{"formula": "rhombohedral ZnInGaO4", "sg": "R3m", "case": "substitutional Fe on the In site (Fe_In), ordered structure, charge state +1, 4 unpaired electrons, free-carrier scattering neglected, defect concentration 1 × 10²⁰ cm⁻³", "xc": "HSE06 (partly with r2SCAN force constants) + T-matrix and Boltzmann transport", "remark": "the same calculation in r2SCAN missed its lab check on dopants that give free carriers; leaves out scattering by the defect's spin or reorientation; the change in the bonds probably reaches beyond the atoms calculated; the real, disordered material conducts heat much less well", "average mass-only phonon-defect scattering rate at 0.5 THz [ns⁻¹]": 0.0039, "average mass-only phonon-defect scattering rate at 1 THz [ns⁻¹]": 0.060, "average mass-only phonon-defect scattering rate at 1.5 THz [ns⁻¹]": 0.32, "average mass-only phonon-defect scattering rate at 2 THz [ns⁻¹]": 0.75, "average mass-only phonon-defect scattering rate at 3 THz [ns⁻¹]": 11, "average mass-only phonon-defect scattering rate at 4 THz [ns⁻¹]": 13}